Calculated properties

A Co atom (in C11H10Co2O5; bonded to 4 C, and to 3 Cu of the surface) of the adsorbed product of the step CCTBA → CO* + C11H10Co2O5* (CCTBA dissociates at its Co-C bond) on bare Cu(111) (coverage 1.14 per nm²) was studied in PBEsol ΔSCF on r2SCAN+rVV10 geometries (remark: its lab check passed, but had no case like this; its calibration, in a metal, may not carry over; the product may have lower forms; less sure for a transition metal in a compound), where its core-level Co 2p3/2 binding energy (from the Fermi level, calibrated to one measured line) equals 779.30 eV.

Within RPBE on r2SCAN+rVV10 geometries, a zero-bias junction of FE HfO2(001) (Pca2_1) with Ti-terminated TiN(111) on both sides (8 cation planes thick, rock-salt TiN strained to fit the film, abrupt single-domain model, polarization counted from cubic fluorite, with 1 O removed for each outermost cation at its top interface, polarized away from the top interface) (remark: not checked against measurements) is found to have an out-of-plane electric field in the film (negative if it opposes the polarization) of -0.1 MV/cm.

A Si dangling bond (backed by two Si and one Ge, a centre of the Pb family) near the interface of Si0.5Ge0.5(001)/SiO2 interface with Si0.5Ge0.5 pseudomorphically strained to Si (0.9 Å into the Si0.5Ge0.5 from interface 1, total charge 0, reaction: Si• + HCl → Si-Cl + H) was studied in HSE06 hybrid DFT (remark: one path at one site in one model; the released atom ends up bonded, not free; the products have a lower arrangement; not checked against measurements), where its reaction energy (final less initial state) equals -0.28 eV.

a Ge vacancy near the interface of SiO2 on relaxed Si0.25Ge0.75(001) (2.1 Å into the Si0.25Ge0.75 from interface 2, at a site bonded to 2 Ge + 2 Si) was studied in r2SCAN meta-GGA (remark: one site in one model; not converged with the cell's size; the same calculation in HSE06 missed its lab check), where its effective correlation energy U (charge +1) equals 0.20 eV.

the sublimation Ir2(cod)2Cl2(s) → Ir2(cod)2Cl2(g) (molecular crystal, space group Pbca, 8 formula units per primitive cell) was studied in r2SCAN+rVV10//rev-vdW-DF2 (remark: the same calculation in rev-vdW-DF2 missed its lab check on differences between like compounds), where its static sublimation energy (no vibrations) equals 142.1 kJ/mol and its sublimation enthalpy at 298 K (estimated as the static energy minus 2RT) equals 137.1 kJ/mol.

Within rev-vdW-DF2, the band of the bend of OH bonded to two Hf (the highest in wavenumber of 4 such; one mode per cell) at the reacting site after the step O-H* + SiH3(NSi2H6) → O-SiH3* + disilazane on OH-covered monoclinic HfO2(-111) (2.3 terminal OH nm⁻², 2.3 bridging OH nm⁻²) (1.3 nm² cell) (remark: such values missed their lab check in r2SCAN+rVV10; the product may have lower forms) is found to have a harmonic wavenumber of 1039 cm-1.

Within ωB97M-V//ωB97X-D3(BJ), the gas-phase dissociation PH2(hmds)⁻ (in loosely held pieces) → PH2 + hmds⁻ (hmds: bis(trimethylsilyl)amido) (remark: not checked against measurements; the ion is at best metastable) is found to have a dissociation energy at 0 K of 0.40 eV.

Within LAK on r2SCAN geometries, Mg-doped AlP (F-43m, 3.8×10²⁰ cm⁻³, 1.56% of Al sites substituted) (periodic array of neutral dopants, at the undoped r2SCAN lattice, no spin-orbit coupling) (remark: the same calculation in HSE06 missed its lab check) is found to have a calculated change in the band gap on doping (between the host-like band edges) of -0.047 eV.

Within DD-RSH-CAM, Zr on the Mg site in magnesium aluminium oxide spinel (remark: less sure for a partly filled d or f shell; the host's gap may be too wide) is found to have a transition level above valence band (+2/+1) of 6.58 eV, a transition level below conduction band (+2/+1) of 2.65 eV, a transition level above valence band (+1/0) of 7.81 eV and a transition level below conduction band (+1/0) of 1.42 eV.

Within BEEF-vdW on rev-vdW-DF2 geometries, an ordered monolayer of the phosphonic acid C12H24F3O3P (R-PO(OH)2 → RPO3H* + H*, R = 12,12,12-trifluorododecyl, H* on a surface anion) on uncoated AlN(10-10) substrate (3.24 molecules per nm², 1 per cell) (remark: not checked against measurements; protons moved, so the layer isn't quite the equation's product) is found to have a reaction energy per molecule (from the uncoated surface and the gas, negative if favourable) of -7.10 eV.

Within HSE06 on r2SCAN geometries, an O atom (bonded to 3 Ga; 3.90 Å from the defect) at interstitial H (charge -1; as a hydroxyl; nearest metals Ga at 2.4 Å, Ga at 2.4 Å, Ga at 2.7 Å, Zn at 2.8 Å and Ga at 3.1 Å) in Ga-Zn-O in the amorphous phase (Ga:Zn at. ratio 2:1) (remark: such values missed their lab check; a learned potential made the glass; metals trap two of the electrons; includes a lasting rearrangement of the glass) is found to have a quadrupole coupling C_Q of ¹⁷O of 5.60 MHz.

Within DFT (PBEsol), the band of the Si-O stretch of O bonded to two Al and Si (one mode per cell) at the reacting site before the step O-H* + O-SiMe2(NMe2)* → (O)2SiMe2* + HNMe2 (earlier: SiMe2(NMe2)2 binds at O-H and loses NMe2 as HNMe2) on hydroxylated α-Al2O3(0001) surface with 15.3 bridging OH groups per nm² (1.4 nm² cell) is found to have a mean length of the stretching bonds of 1.652 Å.

Within HSE06 on r2SCAN geometries, an O atom (bonded to 2 Ga and 1 Zn at 1.82 to 1.94 Å) (the higher in coupling of 2 such) in Ga-Zn-O in the amorphous phase (Ga:Zn at. ratio 1:1) (defect-free, quenched sample 7) (remark: such values missed their lab check; a learned potential made the glass) is found to have a quadrupole coupling C_Q of ¹⁷O of 5.94 MHz.

Within optB88-vdW//rev-vdW-DF2, Si2H6* + Cl* → SiH3SiH2* + HCl* on Ru(0001) (5.9 Cl/nm² precoverage) (1.02 nm² cell) (remark: the same calculation in rev-vdW-DF2 missed its lab check on clean surfaces' barriers; an adsorbate has partly split; it may split as it lands; the barrier may be too high, as the path starts above the reactants' lowest state; a lower path, on which other bonds change too, may exist; the barrier may be too low, as DFT didn't follow the whole path) is found to have an activation barrier from the separately adsorbed reactants of 1.83 eV.

Within r2SCAN meta-GGA, a pair made of a substitutional Au impurity and vanadium in an interstitial position in Si (elemental silicon) (net spin 2 μB at charge 0 and 3 μB at charge -1) (remark: this method missed its lab check) is found to have a transition level above valence band (0/-1) of 0.59 eV and a transition level below conduction band (0/-1) of 0.19 eV.

the reaction CoCp(CO)2* → Co(CO)2* + (Cp)* on Si-terminated CoSi2(111) precovered with 2.7 N(CH3)2 per nm² (1.49 nm² cell) was studied in RPBE//rev-vdW-DF2 (remark: a lower path may have been missed; the saddle is mainly another motion than the bond's breaking; DFT didn't follow the whole path; the reactant is unbound in this method, so this means little), where its activation barrier from the adsorbed reactant equals 0.97 eV.